DFT results

At the LC-ωPBE-D3(BJ)/SMD//B3LYP-D4 with no outer waters level, the substitution of NH$_{2}$OH for H$_{2}$O in aqueous [Co(H$_{2}$O)$_{6}$]²⁺ to form [Co(NH$_{2}$OH)(H$_{2}$O)$_{5}$]²⁺ (ligand, in any protonation state: hydroxylamine) (remark: the same calculation in ωB97M-V/SMD missed its lab check; the method's mean absolute error on like measurements is 8.8 log units) shows a log10 of the binding constant at 25 °C of 1.7. At the r2SCAN level, an H atom (neighbours Ga at 1.69 Å (which has 4 O), In at 2.21 Å (5 O); nearest O at 2.42 and 2.55 Å) at an O vacancy holding two H (charge +2; as one H on metal and a hydroxyl; the missing O was bonded to 1 In and 2 Ga; nearest metals Ga at 1.9 Å, Ga at 2.1 Å, In at 2.3 Å, Zn at 2.9 Å and Zn at 3.1 Å) in InGaZnO$_{4}$ with an amorphous structure (remark: such values missed their lab check, which had only other elements; a learned potential made the glass; includes a lasting rearrangement of the glass) shows a quadrupole coupling C_Q of ²H of 0.054 MHz and a field-gradient asymmetry η of 0.22. At the HSE06-D3(BJ)//r2SCAN+rVV10 level, the reaction Al(Me2amd)3* → Al vacancy + Al(Me2amd)3(g) (Me2amd = N,N'-dimethylacetamidinate) at a top Al atom (originally bonded to 3 O and 3 F) on α-Al$_{2}$O$_{3}$(0001) slab with a fluorinated surface holding 15.3 F per nm² (lateral cell area of 1.37 nm²) (remark: not checked against measurements; a state may be metastable) shows a desorption energy of the etch product of 1.04 eV. At the HSE06 level, Hf$_{0.25}$Zr$_{0.75}$O$_{2}$ in the tetragonal P42/nmc phase with 6.25% cerium substitution on the cation sublattice (0 GPa, Zr$_{23}$Hf$_{7}$Ce$_{2}$O$_{64}$ quasirandom supercell, single configuration) (remark: not checked against measurements) shows a theoretical band gap (counting any defect levels) of 4.4 eV.